Task: estimate the revPBE+D3(BJ) result for the (001) face of orthorhombic Ba1 Ge2 Sn1 (Cmcm, #63) (10.4 Å film).
Answer: E_surf 0.7 J m-2

Task: estimate the LDA result for the (11-20) face of trigonal ordered Cd0.5Hg0.5Te (P3m1, #156) (9.1 Å film).
Answer: E_surf 0.3 J m-2